First-principles data

formula & symmetry & method & mean distance from Na to its 15 nearest neighbours [Å] & mean distance from K to its 15 nearest neighbours [Å] \\
\hline
K$_{3}$NaAg$_{2}$SbBi & Pm, no. 6 & GGA-PBEsol & 3.818 & 3.821 \\